DFT results

| crystal | symmetry | case | experiment | functional | remark | result |
|---|---|---|---|---|---|---|
| CsNaMg2Sb2 | C2/m, monoclinic | - | - | SevenNet-0 (machine-learned potential) | - | atomic volume 33.7 Å3/atom |
| Ni3Si4 | P-1 | neutral Ni vacancy (10-fold site), 35-atom cell, Ni-rich | - | LDA | doubtful: it includes the strain energy of another functional's geometry | E_form 2.02 eV |
| V3Mo5 | Im-3m | neutral V vacancy, 32-atom cell, Mo-rich | - | PET-OMAD-S (machine-learned potential) | - | E_form 3.40 eV |
| ZrSSe | P2/m, monoclinic | sheet, 3-layer stack | ZrSSe (P-3m1): band gap 1.46 eV (single crystal, n-type, approximate) | HISS | - | calculated E_gap 1.54 eV |
| TiCoPtGa | - | (100) film, about 10 Å thick, with Al for the outermost Ga | - | HSE | - | electron work function 4.33 eV |
| BaCuGa3 | I4mm | - | - | GGA-PBEsol | - | bulk modulus K 61 GPa |
| Sr3GeO | Imma, orthorhombic | neutral O_i, 30 atoms per supercell | - | PBEsol+D3(BJ) | - | calculated largest Eg near the Fermi energy 0.412 eV; calculated E_LUMO − E_HOMO 0.412 eV |
| MnNi3Ga2(10-10) surface | P-3m1, trigonal | thickness t = 7.0 Å | - | HSE | - | maximum local spin moment 4.064 μB |